Calculations on PdCuAgCo in No. 156 (ε_biax = +2.4% in the (0001) plane) with SevenNet-l3i5 (machine-learned potential) yield an energy relative to the unstrained cell of 10.78 meV/atom and a mean in-plane stress, positive in tension of 4.391 GPa.
Calculations on ScGa₂InN₄ in No. 156 (uniaxial strain ∥ [0001]: +1%, transverse dimensions constant) with CHGNet 0.3.0 (machine-learned potential) yield an energy relative to the unstrained cell of 0.948 meV/atom and a uniaxial stress, positive in tension of 2.243 GPa.